DFT results

| Formula | Space group | Case | Method | Remark | Result |
|---|---|---|---|---|---|
| Ir2CoPdSi2 (iridium cobalt palladium silicide) | No. 156 | -3% equibiaxial strain in (0001) | r2SCAN | - | lattice strain perpendicular to the (0001) planes 4.989 % |
| intermetallic ScNi4Zn | No. 216 | - | MACE-MPA-0 (machine-learned potential) | without LO-TO splitting | highest phonon wavenumber at q = 0 (without LO–TO splitting) 316 cm-1 |
| Bi3RuSc2O9 (bismuth ruthenium scandium oxide) | No. 164 | - | SevenNet-l3i5 (machine-learned potential) | without LO-TO splitting | highest phonon wavenumber at q = 0 (without LO–TO splitting) 828 cm-1 |
| intermetallic Ru4IrCo | No. 156 | -0.8% [11-20] uniaxial strain | r2SCAN | - | net magnetic moment μ 0.29 Bohr magnetons per atom |
| Br2 I2 Ti1 | No. 65 | shear strain of +1.8% between the [001] and [100] directions | CAM-B3LYP | - | calculated band gap 4.01 eV |
| Hf2NbB6 | P6/mmm | - | HSE06 | - | volume per atom 9.5 Å3/atom |
| Cd3 Mg1 Se3 Te1 | No. 25 | +1% equibiaxial strain in (001) | r2SCAN | doubtful: the average over energy may be far from the value at the Fermi level itself, and can even change the other way | density of electronic states g(E) within roughly 0.2 eV on either side of the Fermi level 0.115 states/eV per atom |
| Al5 As3 In3 Sb5 | No. 160 | using the Ga3Al5As3Sb5 cell parameters | r2SCAN0+SOC | - | calculated smallest valence-to-conduction band gap at the same k-point 1.243 eV |
| Li2LaRuO6 (lithium lanthanum ruthenium oxide) | No. 225 | - | MACE-MPA-0 (machine-learned potential) | without LO-TO splitting | highest phonon wavenumber at q = 0 (without LO–TO splitting) 790 cm-1 |
| Ag1 Ga1 S1 Te1 | No. 46 | external pressure of 4.5 GPa | LDA | - | hole effective mass (harmonic mean over directions) 0.597 m₀ |
| Pb2 S3 Se1 Sn2 | No. 139 | - | PET-MAD-S 1.6 (machine-learned potential) | - | volume per atom 26.4 Å3/atom |
| Mo1 S1 Te3 W1 | No. 156 | - | TASK | doubtful: so small a gap may close between the k-points | calculated band gap 0.02 eV |
| Nb4Mo2Co7 | R3m | - | r2SCAN | - | density of electronic states g(E) within roughly 0.4 eV on either side of the Fermi level 1.079 states/eV per atom; spin polarization ratio near the Fermi energy -19.44 %; maximum local spin moment 1.788 μB |
| Sc4Bi3Se (scandium bismuth selenide) | No. 65 | Cmmm configuration | PBEsol | - | volume per atom 24.6 Å3/atom |
| intermetallic BaSr4Sc | No. 38 | - | r2SCAN | - | calculated band gap 0.00 eV |
| Ba1 Lu1 O8 P2 | No. 164 | - | vdW-DF-cx | - | density of electronic states g(E) within roughly 0.4 eV on either side of the Fermi level 0.748 states/eV per atom |
| KLaNb2O6 (potassium lanthanum niobium oxide) | No. 12 | - | PBEsol | - | volume per atom 17.7 Å3/atom |
| IrSb | F-43m | - | r2SCAN+SOC | - | calculated band gap 0.00 eV |
| intermetallic TiNbCo2Cu | No. 40 | - | r2SCAN | - | volume per atom 13.4 Å3/atom |
| Cl8 Ge3 | No. 219 | - | PBEsol+D3(BJ) | doubtful | hole effective mass (harmonic mean over directions) 4.994 m₀ |
| Mo3WO12 (molybdenum tungsten oxide) | No. 8 | - | SCAN+rVV10 | - | absorption edge at α = 10 μm⁻¹ 3.295 eV; spectral reflectance at 589 nm 20.60 %; index of refraction at 589 nm 2.662; extinction coefficient κ (λ = 589 nm) 0.001; index of refraction at 193 nm 1.698; extinction coefficient κ (λ = 193 nm) 1.348 |
| intermetallic Y4CuAuZn2 | No. 25 | - | SOGGA | - | volume per atom 21.4 Å3/atom |
| Mn4SnC2As | P-6m2 | on the lattice of Mn4GeC2As | LDA | - | density of electronic states g(E) within roughly 0.2 eV on either side of the Fermi level 0.791 states/eV per atom; spin polarization ratio near the Fermi energy 0.30 %; maximum local spin moment 1.437 μB |
| FrLi3S2 (francium lithium sulfide) | No. 164 | - | vdW-DF2 | - | hole effective mass (harmonic mean over directions) 2.924 m₀; shear modulus (VRH average) 4.52 GPa; VRH Young's modulus 11.69 GPa; elastic constant C11 16.32 GPa; elastic constant C12 7.42 GPa |
| La4Al2O (lanthanum aluminum oxide) | No. 139 | - | r2SCAN+D4+SOC | - | calculated band gap 0.00 eV |
| intermetallic TiAl6 | No. 12 | - | PET-OMAD-S (machine-learned potential) | - | ΔHf -0.12 eV/atom |
| C1 S14 | No. 166 | external pressure of 1.5 GPa | DD-r2SCANH | - | calculated band gap 3.90 eV |
| AgBi2F8 (silver bismuth fluoride) | No. 12 | - | PBEsol | - | lowest zone-center optical phonon frequency (negative if imaginary) 67.80 cm-1 |
| Hf1 Se2 Te2 Zr1 | No. 164 | -0.5% equibiaxial strain in (0001) | vdW-DF-cx | - | density of electronic states g(E) within roughly 0.4 eV on either side of the Fermi level 0.244 states/eV per atom |
| Mn5S6 (manganese sulfide) | No. 163 | - | SevenNet-l3i5 (machine-learned potential) | not the ground state | ΔHf -0.55 eV/atom |
| Co2InAg3Cu4 | Amm2 | - | r2SCAN | - | density of electronic states g(E) within roughly 0.2 eV on either side of the Fermi level 0.428 states/eV per atom; spin polarization ratio near the Fermi energy -25.56 %; maximum local spin moment 1.869 μB |
| Cl2 Ge1 La2 | No. 166 | +0.8% equibiaxial strain in (0001) | r2SCAN+D3(BJ) | - | volume per atom 30.8 Å3/atom |